## C₅H₅NTe₃ in No. 2
rVV10 results
calculated lowest direct bandgap: 0.277 eV

## vanadium hafnium tantalum carbide V₃Hf₂Ta₃C₈ in No. 10
r²SCAN results
θD from elastic constants: 659.8 K